r²SCAN predicts that an Ag atom occupying a Pd lattice site ($\mathrm{Ag_{Pd}}$) in rhombohedral Ba$_{2}$Pd$_{6}$AuB [R-3m, #166] (1 in 24) has a unit-cell edge length a of 5.909 Å, a c-axis lattice parameter of 20.03 Å, an average nearest-neighbor distance at the doped site of 2.296 Å and a lattice volume change on a per-atom basis of 0.434 %. PBEsol predicts that a (10-10) film of Fe3Al (about 9 Å thick ({10-10} on the underlying hexagonal axes), with Mn for the outermost Fe) has a ⟨d$_{NN}$⟩ of 2.386 Å, a vertical height h between the lowest and highest atoms of 7.307 Å and a nearest-neighbor distance between a substituted site and the rest of the film of 2.277 Å. PBEsol gives Ca3Pt3Ni2PdGe6 [F222] a D$_{calc}$ of 8.522 g cm⁻³, a ⟨d$_{NN}$⟩ of 2.557 Å, a unit-cell edge length a of 5.917 Å, a unit-cell edge length b of 10.09 Å, a c-axis lattice parameter of 17.82 Å and a mean interatomic distance between palladium and its 4 nearest neighbouring atoms of 2.572 Å. HSE06 gives the (010) surface of BiGaSe3 [P21/m] (11.7 Å film) a ⟨d$_{NN}$⟩ of 2.515 Å, a vertical distance between the film's topmost and bottommost nuclei of 11.11 Å and a shortest interatomic distance d$_{min}$ of 2.366 Å.